DFT results

| Formula | Space group | Theory | Remark | net magnetization [Bohr magnetons per atom] |
|---|---|---|---|---|
| Cu2GaAlTe4 | Pmn21 | r²SCAN+rVV10 | - | 0.00 |
| sodium aluminum telluride (Na3AlTe3) | Cmc21 | r²SCAN+rVV10 | - | 0.00 |
| Ti2V2AlC3 MAX phase | - | r²SCAN | - | 0.00 |
| V4Mo3Tc intermetallic | Pmmm | r²SCAN | - | 0.00 |
| hexagonal ScRuSi | - | GGA-PBEsol | - | 0.00 |
| Cs8Na4La4H8OF14 | Pmm2 | r²SCAN0 | - | 0.00 |
| Ge15TeO32 | C2 | r²SCANh | - | 0.00 |
| Rb2CoTe3O12 | R-3m | r²SCAN+U | - | 0.00 |
| Tl4Sr3O5 | C2/m | r²SCAN | - | 0.00 |
| BaSr2La2YTe6 | P-4m2 | r²SCAN+rVV10 | - | 0.00 |
| LiIrPd3CdZn2 | Cmme | r²SCAN | - | 0.00 |
| Li2TbYTe4 | C2/m | r²SCAN+rVV10 | 4f moments left out | 0.00 |
| CsSi | P-43n | r²SCAN+rVV10 | - | 0.00 |
| strontium platinum silicide (Sr2Pt6Si) | R-3m | r²SCAN | - | 0.00 |
| L21 Fe2TaGa | - | r²SCAN | - | 0.00 |
| Sc2ZrGa | P-3m1 | r²SCAN | the magnetic order is undecided | 0.22 |
| yttrium nickel sulfide (Y2Ni2S) | R-3m | GGA-PBEsol | the magnetic order is undecided | 0.00 |
| LuMn26Co27 intermetallic | Pm-3m | r²SCAN | - | 1.97 |
| Hf2Ru5Ga2 intermetallic | P-3m1 | r²SCAN | the magnetic order is undecided | 0.20 |
| rubidium niobate | P4mm | r²SCAN+rVV10 | - | 0.00 |
| indium titanium oxide (In2Ti2O7) | Fd-3m | r²SCAN | - | 0.00 |
| lutetium gallium sulfide (LuGaS2) | R-3m | HSE06+D3 | - | 0.00 |
| strontium beryllium oxide (SrBe4O5) | Pmn21 | r²SCAN | - | 0.00 |
| lithium zinc nitride (Li10Zn8N9) | P31m | r²SCAN | - | 0.00 |
| Ag32Pt(SO4)8Te7 | R3 | r²SCANh | - | 0.00 |
| Bi2O(SeO3)(SeO4) | P21/c | HSE06+D3 | - | 0.00 |
| Ag4MgAl3O8 | R-3m | r²SCAN | the magnetic order is undecided | 0.06 |
| hafnium indium gallium boride (Hf24In7Ga8B24) | P321 | r²SCAN | - | 0.00 |
| Ti13Se8S18 | P-3 | r²SCAN+rVV10 | - | 0.00 |
| Fe5As2Te2 | C2/m | r²SCAN | - | 1.52 |
| KSr2Ca2N2ClF2 | R3m | r²SCAN | - | 0.00 |
| iridium platinum phosphide (Ir3Pt5P3) | Pmmm | r²SCAN | - | 0.00 |